At the DFT-r2SCAN level, [1-210](10-15) STGB of hcp Re (remark: not checked against measurements; may depend on the cell's size) shows a work of separation of 5.20 J/m².
At the DFT-r2SCAN level, the fcc Cu(111)/C (12 atoms/nm²)/fcc Cu(111) interface (bottom-up stacking order, aligned close-packed rows, the two electrodes twinned with respect to each other) (remark: this method missed its lab check; an idealized interface; the parted faces rebuild; a lower structure may exist) shows a work of separation for the easiest cleavage plane of 2.26 J/m².
At the DFT-PBEsol level, the Σ5 (001) twist grain boundary in fcc Rh (remark: not checked against measurements) shows a work of separation of 4.33 J/m².
According to RPBE, the Σ17 (223)[1-10] symmetric tilt grain boundary in fluorite CoSi2 (remark: not checked against measurements; may include another fault beside the boundary; a lower structure may exist; the work of separation may be too high; may not be converged; may depend on the cell's size; the boundary is a wide layer) has a work of separation of 2.06 J/m².